{"compound": "cerussite (PbCO3)", "space_group": "Pnma, No. 62", "experimental value": "band gap 4.4 eV", "method": "HSE06@PBE", "calculated band gap [eV]": 4.85}